Calculated properties

compound & case & theory & remark & surface excess energy per unit area relative to the parent crystal, averaged over both sides [J m-2] & ΔE vs. bulk monoclinic (P21/c) [meV per cation] \\
\hline
a free-standing (111) film of 8 cation layers cut from polar orthorhombic (Pca21) ZrO2 & polar axis c, bare & one-shot HSE06 on r2SCAN+rVV10 orbitals and geometries & not checked against measurements; includes the effect of the field from its faces' net charge & 1.320 & 298.1 \\